Tl4SiO4 in I-4 was studied in r2SCAN, where its ΔEf equals -1.5 eV/atom.

CaHPO4 in Cmc21 was studied in r2SCAN, where its ΔEf equals -2.5 eV/atom. Experimentally, CaHPO4 (P-1) has a formation enthalpy of -2.69 eV/atom (298 K).

CeRhAs in Pnma was studied in r2SCAN+rVV10, where its ΔEf equals -1.2 eV/atom.

CaFeIrSi2 in No. 119 was studied in r2SCAN, where its ΔEf equals -0.7 eV/atom.